Computed values

monoclinic Ba2SrCaTe4 (P2/m) by MACE-MPA-0 (machine-learned potential) -> bulk modulus B 33 GPa
monoclinic Ga6PSb5 (C2) by PET-OMat-S (machine-learned potential) -> bulk modulus B 48 GPa
hexagonal CaAu3Zn3 (P6_3/m) by PET-OMat-S (machine-learned potential) -> bulk modulus B 65 GPa
tetragonal Sc2InN3 (I4/mmm) by HSE06 -> bulk modulus B 207 GPa